| Crystal | Symmetry | Case | Functional | Remark | Result |
|---|---|---|---|---|---|
| Sn4SSe2Te | I-4m2, no. 119 | - | PET-MAD-S 1.6 (machine-learned potential) | without LO-TO splitting | top optical phonon 141 cm-1 |
| YInO2 | Pmmm, no. 47 | - | SevenNet-0 (machine-learned potential) | - | energy of formation -2.06 eV/atom |
| Rh2Fe3 | P4/mmm, no. 123 | - | DFT-PBEsol | - | lowest optical phonon at the zone centre (negative if imaginary) 74.83 cm⁻¹ |
| PoCl2 | P4/mmm, no. 123 | started as P4/mmm | DFT (LDA) | - | energy of formation -0.44 eV/atom |
| GaPt2PdSc4 | R-3m, no. 166 | +1.5% uniaxial strain along [0001] | DFT-PBEsol | - | volume 17.7 Å³/atom |
| Cs3RuO4 | I4/mmm | - | WC | doubtful: it includes the strain energy of another functional's geometry | energy of formation -1.27 eV/atom |
| SnBa6O8 | Fm-3m, no. 225 | - | SCAN0 | - | calculated band gap 3.68 eV |
| CdPd2 | P63/mmc, no. 194 | - | DFT (r2SCAN) | - | density 10.84 g/cm³; mean distance to the nearest neighbour 2.677 Å; lattice constant a 4.583 Å; lattice constant c 5.478 Å; mean distance from the Cd site to its 11 nearest neighbours 2.845 Å |